DFT results

compound, symmetry, method, volume per atom [Å³ per atom]
Cd6MgZnS6Se2, "Fmm2, #42", r²SCAN, 25.1